crystal; case; theory; remark; shift on doping of the fourth-lowest level into which the valence band edge splits (majority spin) [eV]; spectral weight of the fourth-lowest level into which the valence band edge splits (majority spin) [%]; shift on doping of the fifth-lowest level into which the valence band edge splits (majority spin) [eV]; spectral weight of the fifth-lowest level into which the valence band edge splits (majority spin) [%]
BAs (F-43m) with a substitutional oxygen concentration of 1.1×10²¹ cm⁻³ (3.12% of the arsenic sublattice); non-SOC calculation, ordered array of charge-neutral dopants, local symmetry C2v, undoped lattice constants from r2SCAN; HSE06 on r²SCAN geometries; "not checked against measurements; another form is close in energy, and other methods may prefer it"; 0.241; 18; 1.222; 8.0